compound	space group	system	functional	remark	weakest principal silicon-29 hyperfine coupling [MHz]	²⁹Si hyperfine parameter A$_2$ (principal values ordered by magnitude) [MHz]	²⁹Si principal hyperfine coupling constant of largest magnitude [MHz]
diamond cubic Si	Fd-3m	Te on Si's site, charge +1, spin 1/2, about Td symmetry, nucleus: Si with 4 Si at 2.36 Å, 4.49 Å from the atom with the most spin, mean of 6 alike	HSE	probably depends on the cell's size; sensitive to the k-mesh; the isotropic part lacks core polarization	-13.7	-14.0	-14.1